Calculated properties

Mg2AgAlTe4 in I-42m (under biaxial strain of -1.5% in the (100) plane, other dimensions fixed) was studied in BEEF-vdW, where its hole mass (harmonic mean over directions) equals 0.428 m_e, its energy relative to the unstrained cell equals 3.710 meV/atom and its mean in-plane stress, positive in tension equals -1.232 GPa.
GeTiO3 in P4mm (under an applied pressure of 8 GPa) was studied in SCAN, where its hole mass (harmonic mean over directions) equals 0.570 m_e.
GeSi4C4Sn in I-4 was studied in DFT-r2SCAN (remark: doubtful), where its hole mass (harmonic mean over directions) equals 0.687 m_e.
AuTaF6 in P42/mcm was studied in DFT-PBEsol (remark: doubtful), where its hole mass (harmonic mean over directions) equals 2.188 m_e.
Within DFT (LDA), Y2Se3 in P-3m1 (+1.5% shear strain between [1-100] and [0001]) is found to have a hole mass (harmonic mean over directions) of 0.256 m_e and a median energy of the optical transitions of 4.209 eV.
Within GLLB-SC, ordered Si0.5Sn0.5 in I-4 (-0.8% (001) biaxial strain) is found to have a hole mass (harmonic mean over directions) of 0.137 m_e.
Within optB88-vdW, ordered Hg0.5Zn0.5O in R-3m (-2.4% (10-10) biaxial strain) (remark: doubtful: a label or description may not fit the structure that was computed) is found to have a hole mass (harmonic mean over directions) of 1.121 m_e.
Within rVV10, BiInS3 in R3m (on the lattice of BiInSe3) (remark: doubtful) is found to have a hole mass (harmonic mean over directions) of 1.060 m_e.
K3SeF in Pm-3m (in the K3TeF lattice) was studied in DFT-PBEsol, where its hole mass (harmonic mean over directions) equals 0.850 m_e, its shear modulus (Hill average) equals 12.55 GPa, its Young's modulus (Hill average) equals 29.97 GPa, its elastic constant C11 equals 38.66 GPa and its elastic constant C12 equals 5.15 GPa.
caesium fluoride in Fm-3m (in the TlF lattice) was studied in DFT-r2SCAN, where its hole mass (harmonic mean over directions) equals 1.314 m_e.
Within optB88-vdW, 4H-zinc monosulfide is found to have a hole mass (harmonic mean over directions) of 0.398 m_e. Experiment gives ZnS (phase not stated) a hole mass of 0.59 m_e.
C6Cl8O4 in P-1 was studied in DFT (LDA) (remark: doubtful), where its hole mass (harmonic mean over directions) equals 4.767 m_e.
Within HSE06+D3(BJ), C6H2Br2N2O in P2_12_12_1 (under an applied pressure of 1 GPa) (remark: doubtful) is found to have a hole mass (harmonic mean over directions) of 4.722 m_e.
tetragonal lanthanum orthovanadate in I4_1/amd was studied in TPSS (remark: doubtful), where its hole mass (harmonic mean over directions) equals 1.561 m_e.
Within rev-vdW-DF2, MgSnSeTe in P63mc is found to have a hole mass (harmonic mean over directions) of 0.470 m_e.
C10H7F2N3O in P-1 (under an applied pressure of 1.5 GPa) was studied in HSE03 (remark: doubtful), where its hole mass (harmonic mean over directions) equals 1.971 m_e.
Within SCAN, MgZn5Se2Te4 in P3m1 is found to have a hole mass (harmonic mean over directions) of 0.319 m_e.
Within TASK, GaB2N2P in Fmm2 is found to have a hole mass (harmonic mean over directions) of 1.023 m_e.
rock salt zinc monoxide in Fm-3m (-1.5% [111] uniaxial strain, lateral dimensions fixed) was studied in DFT-r2SCAN (remark: doubtful), where its hole mass (harmonic mean over directions) equals 0.775 m_e. Experiment gives unstrained ZnO (wurtzite, P63mc) a hole mass of 0.59 m_e (single value).
carbon ditelluride in Pnma was studied in mBJ, where its hole mass (harmonic mean over directions) equals 0.687 m_e.
Within DFT-PBEsol, ordered CsMg0.5Cd0.5P in P-4m2 (remark: doubtful) is found to have a hole mass (harmonic mean over directions) of 0.587 m_e.
Within DFT-PBEsol, SrHgGeSe4 in Ama2 is found to have a hole mass (harmonic mean over directions) of 0.560 m_e.
GeHfO3 in Pm-3m (under an applied pressure of 9 GPa) was studied in MS-PBEl (remark: doubtful), where its hole mass (harmonic mean over directions) equals 1.553 m_e.
SiSSe in Ima2 was studied in optB88-vdW, where its hole mass (harmonic mean over directions) equals 1.579 m_e.
ilmenite-type zinc metagermanate was studied in DFT-PBEsol, where its hole mass (harmonic mean over directions) equals 2.109 m_e.
Within vdW-DF-cx, C6H6S6 in P2_1/c (under an applied pressure of 3 GPa) (remark: doubtful) is found to have a hole mass (harmonic mean over directions) of 3.772 m_e.
Rb2GeBr2I2 in I4/mmm (under biaxial strain of +2% in the (001) plane, other dimensions fixed) was studied in LAK, where its hole mass (harmonic mean over directions) equals 0.279 m_e, its energy relative to the unstrained cell equals 4.202 meV/atom and its mean in-plane stress, positive in tension equals 0.809 GPa.
tetragonal hafnium(IV) oxide was studied in DFT-r2SCAN (remark: doubtful), where its hole mass (harmonic mean over directions) equals 1.240 m_e.
Within r2SCAN+rVV10, C10O10Tc2 in C2/c (remark: doubtful) is found to have a hole mass (harmonic mean over directions) of 4.684 m_e.
Within DFT-PBEsol, PbZn3S4 in R3m (on the lattice of PbZn3Se4) is found to have a hole mass (harmonic mean over directions) of 0.514 m_e.
C10H5Cl2NO2 in P-1 (at 2 GPa) was studied in mBJ (remark: doubtful), where its hole mass (harmonic mean over directions) equals 5.385 m_e.
Within DFT (LDA), C10H10F6BrN2P in C2/m is found to have a hole mass (harmonic mean over directions) of 2.525 m_e.